Simulation summary

[PBE] In₆GeS [P6̄m2]: ρ_calc = 5.241 g cm⁻³, average nearest-neighbour interatomic distance = 2.747 angstrom, a-axis lattice constant = 4.883 angstrom, c-axis lattice parameter = 12.18 angstrom, average of the 2 shortest interatomic distances from the Ge site = 2.771 angstrom